DFT results

[PBEsol] Cd2OS (I-42d, no. 122), phosphorus-on-sulfur substitution, 12.5% P doping: M_tot per cell = 1.001 Bohr magnetons, largest on-site spin moment = 0.231 Bohr magnetons
[LDA] strontium orthosilicate (P21/m, no. 11) (remark: doubtful: it includes the strain energy of another functional's geometry): ΔE_f = -3.26 eV/atom; vs experiment: Sr2SiO4 (phase not stated): formation enthalpy = -2304.5 kJ/mol (298 K)
[HSE12] Fr2Se, (110) film, about 15 Å thick, with K for the outermost Fr: ionization potential = 4.27 eV
[r2SCAN] ScHfSn (P4/nmm, no. 129), (100) slab, 10.5 Å thick film: work function φ = 3.78 eV